S2Se3TeZn6 (space group #6)
functional: PET-MAD-S 1.6 (machine-learned potential)
softest optical mode frequency at q = 0 (negative if unstable): 49.60 cm^-1

AsF6In (space group #148)
functional: mBEEF
average volume per atom: 15.9 A^3/atom

potassium zinc phosphide (KZnP) (space group #187)
functional: r2SCAN0+SOC
theoretical Eg (direct): 2.495 eV

CdGaGeInN4 (space group #82), uniaxial strain ε = -2% along [100]
functional: DFT (r2SCAN)
electron band mass: 0.11 mₑ